Calculated properties

With HSE06-D3(BJ)//r2SCAN+rVV10, we obtain for the reaction Al(OH)3* → Al(OH)3(g) at the added Al atom (originally bonded to 5 F) on α-AlF3(01-12) with a single AlF3 ad-unit (1.92 nm^2 surface supercell) (remark: not checked against measurements; a state is an ion pair, not a neutral adsorbed molecule) a desorption energy of the etching product of 4.40 eV.
Calculations on the reaction Zr(acac)4* → Zr vacancy + Zr(acac)4(g) at a top Zr atom (originally bonded to 6 F; already out on the surface, 6.4 Å from its lattice site) on fluorine-terminated m-ZrO2(-111) with a F surface density of 18.0 nm⁻² (1.33 nm² supercell with the surface rebuilt) with HSE06-D3(BJ)//r2SCAN+rVV10 (remark: not checked against measurements; a state may be metastable; crowded by its periodic images; the surface has many rebuilt forms, and lower ones may exist; the surface is metastable, as it has a lower form) yield a desorption energy of the etching product of 3.89 eV.